We ran r2SCAN+rVV10 on a shorted capacitor of wurtzite Al0.67Sc0.33N (0001) between Al(001) electrodes (8 cation planes thick, ordered alloy with zigzag chains of the rarer cation, fcc Al strained to fit the film, abrupt single-domain model) (remark: not checked against measurements; an electrode reconstructed) and found that its out-of-plane polarization at the film center normalized to the bulk value is 103 %. When a free-standing (101) film of 6 cation layers cut from polar orthorhombic (Pca21) HfO2 (polar axis c, with 1 × (F⁻ added on the positive face and O replaced by F on the negative face) per 36 Å² cell) is calculated with r2SCAN+rVV10 (remark: not checked against measurements), the mean bond length of F bound to 1 cation (at the polarization's negative face) is 1.91 Å, the mean Bader charge of F bound to 1 cation (at the polarization's negative face) is -0.70 e, the mean d(M–O_3c) at the P⁻ surface is 2.11 Å and the mean atoms-in-molecules (AIM) charge per O atom bonded to 3 cations at the negative (P−) polar face is -1.31 e. We ran RPBE on rescaled r2SCAN geometries on a freestanding 0.67 nm thick membrane with (110) surface orientation, made of cubic molybdenum in Im-3m, #229 (3 layers of atoms, upper face decorated with ordered chlorine adatoms (7.1 nm⁻²), J ∥ [001], T = 300 K) (remark: not checked against measurements; the adsorbed atoms are so close that they probably repel and overlap) and found that its G_ball/W is 9.00 G₀/nm, its ballistic conductance per unit cross-sectional area is 1.04 ×10¹⁵ S/m², its (G_bal/A)/(G_bal/A)_bulk is 0.831, its σ/σ_bulk (same constant τ) is 0.518 and its fraction of the adsorbate-free film's ballistic conductance along the same lattice direction is 0.692. When a substrate-free ZrO2 film with a thickness of 8 cation layers, cut parallel to the (101) plane of the polar Pca21 crystal (bulk P along [001], H2O surface density of 3 per 37 Å² on each of the two faces) is calculated with r2SCAN+rVV10 (remark: not checked against measurements; it may have no barrier to the lower form; only metastable), the relaxation of the metal-layer spacing d_7,8 compared with the bulk crystal (first layer on the positive side of the polarization) is 2.7 %. When a Zn atom (bonded to 4 O and 1 H; to 5 O without the defect; 1.68 Å from the defect) at interstitial H (charge -1; as H on metal; nearest metals Zn at 1.6 Å, Zn at 1.7 Å, In at 3.2 Å, In at 3.2 Å and Ga at 3.3 Å) in InGaZnO4 in the amorphous state is calculated with LAK on r2SCAN geometries (remark: such values missed their lab check; a learned potential made the glass; usually not the lowest form at this charge), the ⁶⁷Zn NMR quadrupolar coupling parameter C_Q is 17.7 MHz. When H2O adsorbed on a full inhibitor layer of iodoethane (bound by EtI → C2H5* + I*; 2.7 per nm²) on clean copper (111) surface (cell footprint 1.48 nm²) is calculated with optB88-vdW//r2SCAN+rVV10 (remark: r2SCAN+rVV10 missed its lab check on layers' densities and losses), the molecular E_ads, negative for exothermic adsorption is -0.05 eV. We ran HSE on substitutional tin on the tellurium site in alpha-germanium monotelluride in R3m, #160 (Δμi = 0 for all elements, relative to the elemental phases) (remark: not checked against measurements) and found that its formation energy (EF = Eg/2) is 0.92 eV, its most stable charge state with the Fermi level at midgap is -2 e, its formation energy in the 0 charge state with the Fermi level at the valence band maximum is 1.61 eV, its formation energy in the -1 charge state with the Fermi level at the valence band maximum is 1.63 eV and its formation energy in the -2 charge state with the Fermi level at the valence band maximum is 1.65 eV. We ran r2SCAN + dilute-defect thermodynamics on trigonal Pt2Al3 in P-3m1, #164 (Pt excess of 0.2 at.%) (remark: this method missed its lab check on diffusion in compounds; a lower path may exist) and found that its apparent activation energy for diffusion parallel to c by the Pt vacancy mechanism at 300 °C, formation and migration energies combined is 6.19 eV, its Arrhenius activation energy of Dc for the Al antisite-vacancy pair at 300 °C, including defect formation and migration is 10.62 eV, its Arrhenius activation energy of Dc for the Pt antisite-vacancy pair at 300 °C, including defect formation and migration is 2.09 eV, its effective Ea of diffusion by the divacancy mechanism at 300 °C, c direction, sum of formation and migration energies is 5.77 eV and its effective activation energy of Pt interstitial diffusion along the c axis at 300 °C (formation + migration) is 3.29 eV. When a single gas-phase pair of neutral Os and Au atoms (collision: head-on, energy: CM frame, electronic state: lowest found) is calculated with scalar-relativistic CCSD(T) (remark: not checked against measurements; lacks spin-orbit coupling, which matters here), the distance of closest approach at 10 eV is 1.744 Å, the distance of closest approach at 30 eV is 1.520 Å and the distance of closest approach at 100 eV is 1.253 Å. We ran detailed balance with unit sticking on optB88-vdW//rev-vdW-DF2 on HCl on the Ni/Si-terminated NiSi(010) surface (b < a < c setting) (remark: the same calculation in rev-vdW-DF2 missed its lab check on binding energies) and found that its log10 of the rate constant for desorption in s⁻¹ at 200 °C is 11.5, its log10 of the rate constant for desorption in s⁻¹ at 300 °C is 11.8 and its log10 of the rate constant for desorption in s⁻¹ at 400 °C is 12.1. We ran r2SCAN with semicore states on a Ga atom (bonded to 6 O at 1.85 to 2.10 Å) in amorphous indium-gallium oxide (1:5 In:Ga) (sample 1, generated by quenching, no defect introduced) (remark: such values missed their lab check; a learned potential made the glass) and found that its ⁷¹Ga quadrupolar coupling constant C_Q is -20.2 MHz. When the Σ5 (001) twist grain boundary in bcc Ta is calculated with LAK + Landauer transport (remark: the same calculation in r2SCAN missed its lab check), the RA product is 1.47 fΩ m², the mean reflection coefficient for electrons is 71.3 % and the Landauer G/A is 0.4852 ×10¹⁵ S/m². When the reaction Mo((CH3)3CNH2)((CH3)3CN)(NH2)* → Mo((CH3)3CN)(NH2)* + (CH3)3CNH2* on Mo/N-terminated β-Mo2N(001) is calculated with rev-vdW-DF2 (remark: this method missed its lab check; the saddle is mainly another motion than the bond's breaking), the forward barrier Ea,fwd, referenced to the adsorbed reactant is 0.57 eV. When S at the coincidence-site interface joining Cu(001) to TiN(001) (most compressed Cu site substituted (one solute per 0.83 nm²), 13:9 commensurate cells, misorientation 33.7°, TiN strains 1.5% and 1.5%) is calculated with r²SCAN (remark: not checked against measurements; an idealized interface, with no sites tried inside the TiN), the energy change on moving the solute from a substitutional site in bulk Cu to the segregation site is -0.52 eV. We ran r²SCAN on rhombohedral aluminium oxide in R-3c, #167 (corundum phase, [0001] compression, transverse and shear stresses relaxed) (remark: past the first instability in r2SCAN) and found that its lateral strain in the [2-1-10] direction at 24% axial compression is 7.2 %, its lateral strain in the [2-1-10] direction at 26% axial compression is 8.0 %, its lateral strain in the [2-1-10] direction at 28% axial compression is 9.0 % and its lateral strain in the [2-1-10] direction at 30% axial compression is 9.8 %. When the dissociation step *AlH(CH3) → *AlH + *CH3 on the (111) facet of Al3Sc terminated by both Al and Sc is calculated with harmonic transition-state theory on rev-vdW-DF2 (remark: this method missed its lab check on barriers), the log10(k1/s⁻¹), forward step, T = 200 °C is -1.2, the log10(k1/s⁻¹), forward step, T = 300 °C is 1.1, the log10(k1/s⁻¹), forward step, T = 400 °C is 2.7 and the lg(k_rev/s⁻¹) at 300 °C, site-normalised, unit coverages is 5.8. When ZrO2 (polar orthorhombic, No. 29) doped with Al and Ta on 12.5% and 12.5% of the cation sites respectively (zero stress, one Zr24Al4Ta4O64 special quasirandom structure (SQS)) is calculated with LDA (remark: not checked against measurements), the cell length a is 5.206 Å, the unit-cell dimension along the b axis is 4.936 Å and the unit-cell edge c is 4.979 Å. When gas-phase negative ion formation via e⁻ + MoOCl4 → MoOCl3⁻ + Cl is calculated with CCSD(T)//ωB97X-D3(BJ) (remark: not checked against measurements; some of this molecule's thresholds have a large triples correction), the thermochemical threshold Eth(0 K) is -1.05 eV. When the reaction AsH3(g) → AsH2* + H* (dissociative adsorption) at the two atoms of one dimer (bare Si and bare Si) on clean Si(001)-(2×1) surface with one Sn substituted just below the reaction site (cell cross-section 2.36 nm² parallel to the surface) is calculated with transition-state theory on rev-vdW-DF2//r2SCAN+rVV10 (remark: r2SCAN+rVV10 missed its lab check on barriers), the log rate (base 10, s⁻¹ per free site) with the gas at 1 Torr as the initial state, at 400 °C is 3.8, the log rate (base 10, s⁻¹ per free site) with the gas at 1 Torr as the initial state, at 600 °C is 3.5, the log rate (base 10, s⁻¹ per free site) with the gas at 1 Torr as the initial state, at 800 °C is 3.4 and the log rate (base 10, s⁻¹ per free site) with the gas at 1 Torr as the initial state, at 1000 °C is 3.3. We ran ωB97X-D3(BJ) on gaseous TeI3⁺ (singlet, cation of: tellurium triiodide) and found that its harmonic frequency 1 of 6 (lowest to highest) is 62 1/cm, its harmonic frequency 2 of 6 (lowest to highest) is 63 1/cm, its harmonic frequency 3 of 6 (lowest to highest) is 84 1/cm, its harmonic frequency 4 of 6 (lowest to highest) is 230 1/cm, its harmonic frequency 5 of 6 (lowest to highest) is 244 1/cm and its harmonic frequency 6 of 6 (lowest to highest) is 244 1/cm. We ran optB88-vdW//rev-vdW-DF2 on the reaction RuCp2* → Ru(cyclo[CCHCHCHCH])(Cp)* + H* on Ru(0001) precovered with 5.0 O per nm² (1.59 nm² of surface per periodic cell) (remark: the same calculation in rev-vdW-DF2 missed its lab check on clean surfaces' barriers; any barrier to entering the layer is left out) and found that its apparent activation barrier, referenced to the gas-phase reactant is -0.66 eV. When a single gas-phase pair of neutral S and Ti atoms (lowest electronic state found, unrestricted calculation) is calculated with scalar-relativistic LDA (remark: unlike r2SCAN's), the number of spin-up minus spin-down electrons with the atoms 0.8 Å apart is 0.00, the number of spin-up minus spin-down electrons with the atoms 1 Å apart is 2, the number of spin-up minus spin-down electrons with the atoms 1.2 Å apart is 2, the number of spin-up minus spin-down electrons with the atoms 1.3 Å apart is 0.00, the number of spin-up minus spin-down electrons with the atoms 1.4 Å apart is 0.00 and the number of spin-up minus spin-down electrons with the atoms 1.5 Å apart is 0.00. When a freestanding [0001]-oriented nanowire, 0.45 nm in diameter, of hexagonal cobalt metal in P6_3/mmc, #194 (6-atom repeat unit) is calculated with GGA-PBEsol, the highest atom-resolved magnetic moment is 1.94 μB and the summed site magnetic moments Σm_i per 6-atom cell is 11.64 μB. When SiHCl3* → SiHCl2* + Cl* on Si-terminated TiSi(210) (b < c < a) is calculated with rev-vdW-DF2 (remark: not checked against measurements), the ΔEr (each adsorbed species calculated separately) is -0.63 eV. When Ta_2 cluster on the clean TaC(100) surface (minimum-energy surface-parallel geometry) is calculated with r2SCAN+rVV10, the closest Ta···Ta contact within the cluster is 2.47 Å, the distance to the nearest surface C atom is 2.01 Å, the sum of the Bader charges of the cluster atoms is 0.65 e, the sum of the Hirshfeld spin moments of the cluster atoms is 0.6 μB and the cluster/support interaction energy with the isolated cluster kept at its adsorbed geometry (positive for attraction) is 8.80 eV. We ran ωB97M-V//ωB97X-D3(BJ) on the gas-phase dissociative ionization e⁻ + TaCl2(OEt) → TaCl(OEt) + Cl⁺ + 2 e⁻ (remark: not checked against measurements; spin-contaminated; a ground state's spin is unsure) and found that its thermochemical threshold Eth(0 K) is 17.70 eV. When a freestanding [111]-oriented nanowire, 0.49 nm in diameter, of cubic niobium metal in Im-3m, #229 (3-atom repeat unit) is calculated with RPBE on rescaled r2SCAN geometries (remark: not checked against measurements), the energy per atom relative to the bulk crystal at 0 K is 2.093 eV/atom and the effective surface energy γ_eff at 0 K (excess energy per nominal area) is 2.23 J m⁻². We ran HSE06 ΔSCF on an O atom (bonded to 1 H at 0.96 Å, 2 Zn at 1.96 to 2.09 Å and 1 In at 2.22 Å; bonded to the added H; 2.9 Å into the amorphous InGaZn4O7 from the interface) at Si on Zn's site with added H (charge +3; 2.3 Å into the amorphous InGaZn4O7 from the interface) in a stack of amorphous Al2O3/amorphous InGaZn4O7 heterostructure (remark: atoms' shifts narrowly missed their lab check; one small model of the interface; includes a wider rearrangement of the stack) and found that its O 1s core-electron binding energy shift (ΔCEBE), zeroed at the interior average of the amorphous InGaZn4O7 film without the defect is 2.37 eV. We ran transition-state theory on HSE06-D3(BJ)//r2SCAN+rVV10 on the reaction Cl* + H* → HCl(g) (recombinative desorption) at the two atoms of one dimer (Ge-Cl and Ge-H) on otherwise H-covered Ge(001)-2×1 at ε∥ = −1.5% (cell cross-section 2.48 nm² parallel to the surface) (remark: r2SCAN+rVV10 missed its lab check on barriers; the products lie above the transition state) and found that its log k (base 10, s⁻¹), 300 °C is -2.1, its log k (base 10, s⁻¹), 400 °C is 0.2 and its log k (base 10, s⁻¹), 500 °C is 1.9. We ran harmonic transition-state theory on optB88-vdW//rev-vdW-DF2 on dissociation of adsorbed CHNH2 into CHNH* and H* on Si-terminated TaSi2(10-12) (remark: the same calculation in rev-vdW-DF2 missed its lab check on barriers; the surface itself rearranges) and found that its log10(k1/s⁻¹), forward step, T = 200 °C is 4.6, its log10(k1/s⁻¹), forward step, T = 300 °C is 6.1, its log10(k1/s⁻¹), forward step, T = 400 °C is 7.2 and its lg(k_rev/s⁻¹) at 300 °C, site-normalised, unit coverages is 3.0. We ran LAK on r2SCAN geometries on a Zn atom (bonded to 4 O; 3.42 Å from the defect) at an O vacancy (charge +2; the missing O was bonded to 3 In; nearest metals In at 2.5 Å, In at 2.5 Å, In at 2.5 Å, In at 3.3 Å and Zn at 3.4 Å) in a-In–Ga–Zn–O with cation ratio In:Ga:Zn = 2:1:2 (remark: such values missed their lab check; a learned potential made the glass; includes a lasting rearrangement of the glass) and found that its ⁶⁷Zn NMR quadrupolar coupling parameter C_Q is 13.2 MHz. When gaseous Ta(vinyl)Cl4 (name: tetrachloro(vinyl)tantalum) is calculated with PBE0-D3(BJ)//ωB97X-D3(BJ) (remark: not checked against measurements), the first vertical ionization energy is 10.19 eV, the adiabatic IE with rearrangement upon ionization is 8.68 eV, the vertical electron affinity is 1.97 eV, the EA_adiab is 2.22 eV and the VDE of the anion is 2.48 eV.